Within r²SCAN+rVV10 with PBEsol's Born charges and ε∞, rock-salt SrO [Fm-3m] is found to have a static dielectric constant (at 0 K) of 17.
Within r²SCAN+rVV10 with PBEsol's Born charges and ε∞, rutile GeO2 [P42/mnm] (remark: this method missed its lab check) is found to have a static dielectric constant (at 0 K) of 13.
Within PBEsol, SrHfO$_3$ [Pnma] is found to have a static dielectric constant (at 0 K) of 30.
GdAlO$_3$ perovskite was studied in r²SCAN+rVV10 with PBEsol's Born charges and ε∞, where its static dielectric constant (at 0 K) equals 18.